Simulation summary

compound, space group, functional, theoretical E_g [eV]
KNbI5Cl, P1, M05-2X, 3.7